Computed values

formula & space group & method & remark & formation energy [eV per atom] \\
\hline
O3-NaScO2 & R-3m & DFT (PBEsol) & - & -2.94 \\
hexagonal Hf1 N2 Ta1 & P6̄m2 & DFT (PBEsol) & - & -1.60 \\
cubic Ca1 O3 Sb1 & Pm3̄m & DFT (PBEsol) & - & -1.85 \\
hexagonal Al1 Mg7 & P6̄m2 & vdW-DF-cx & - & 0.01 \\
orthorhombic As1 In6 P5 & C222 & DFT-LDA & doubtful: it includes the strain energy of another functional's geometry & -0.22 \\
orthorhombic In1 Na3 Se2 & Pmmm & r²SCAN+SOC & doubtful: it includes the strain energy of another functional's geometry & -0.74 \\
monoclinic Br3 K4 Sb3 & Cm & revPBE+D3(BJ) & doubtful: it includes the strain energy of another functional's geometry & -1.01 \\
monoclinic Co1 Pt1 Si2 Ti2 & P2₁/m & DFT (PBEsol) & - & -0.98 \\
Cd2Hg2SeTe3 & Pm & DFT-LDA & - & -0.27 \\
cubic Ni1 Ru1 & Pm3̄m & DFT (PBE) & - & 0.27 \\
cubic sodium tetrathiotantalate (Na₃TaS₄) & I4̄3m & revTPSS & - & -1.13 \\
rhombohedral Cd1 Mn1 Se2 & R3m & DFT (PBE) & not the ground state & -0.50 \\